Calculations on Si: silicon with 3 Au added and 1 Si removed, in charge state −1, structure 6412eb with PBEsol yield an energy relative to the initial configuration of -0.72 eV.

Calculations on SiC: 4H-SiC with 3 C added and 1 Si removed, structure 4fe30d with PBEsol yield an energy relative to the initial configuration of -2.61 eV.

With PBEsol, we obtain for MoS2: monolayer MoS2 with 1 Mo, 1 O and 2 H added, structure c6f761 an energy relative to the initial configuration of -2.23 eV.

Calculations on HfO2: the (−111) surface of monoclinic HfO2 with 3 F and 3 H added, structure 037287 with PBEsol yield an energy relative to the initial configuration of -1.61 eV.

With PBEsol, we obtain for GaN: the GaN(10−10) surface with 4 Mg added and 3 Ga removed, structure 52d069 an energy relative to the initial configuration of -0.25 eV.